{"formula": "GaAs", "sg": "F-43m", "case": "ordered alloy with Bi on 1 of 8 As sites, neutral Ga8As7Bi cell of symmetry F-43m, in tension along [111], other stresses relaxed", "xc": "DFT-r2SCAN", "minimum Ga–As distance at maximum stress among atoms that are neighbors in the unstrained crystal [angstrom]": 2.47, "maximum Ga–As bond length at peak stress (bonds as defined in the unstrained crystal) [angstrom]": 2.97, "minimum Ga–Bi distance at maximum stress among atoms that are neighbors in the unstrained crystal [angstrom]": 2.67, "maximum Ga–Bi bond length at peak stress (bonds as defined in the unstrained crystal) [angstrom]": 2.89}